DFT results

crystal	symmetry	theory	result
Na3VO3Se	R3c	r2SCAN shifted to the HSE06 gap	long-wavelength index of refraction 1.92; ε<sub>∞</sub> 3.70; refractive index n (λ = 589 nm) 2.00; long-wavelength birefringence 0.132; birefringence Δn at 589 nm 0.186; Abbe number 17
Cd<sub>2</sub>PaVO<sub>6</sub>	R3	r2SCAN shifted to the HSE06 gap	long-wavelength index of refraction 2.14; ε<sub>∞</sub> 4.60; refractive index n (λ = 589 nm) 2.23; long-wavelength birefringence 0.035; birefringence Δn at 589 nm 0.037; direct optical absorption onset E<sub>onset</sub> at 1 μm⁻¹ 2.70 eV
Ba7Nb(BO3)6	R-3	r2SCAN shifted to the HSE06 gap	long-wavelength index of refraction 1.76; ε<sub>∞</sub> 3.10; refractive index n (λ = 589 nm) 1.79; long-wavelength birefringence 0.011; birefringence Δn at 589 nm 0.011; direct optical absorption onset E<sub>onset</sub> at 1 μm⁻¹ 4.45 eV
C28H32B2N8O2S4U	P-1	r2SCAN+rVV10 shifted to the HSE06 gap	long-wavelength index of refraction 1.81; ε<sub>∞</sub> 3.27; refractive index n (λ = 589 nm) 1.87; long-wavelength birefringence 0.174; birefringence Δn at 589 nm 0.208; direct optical absorption onset E<sub>onset</sub> at 1 μm⁻¹ 3.14 eV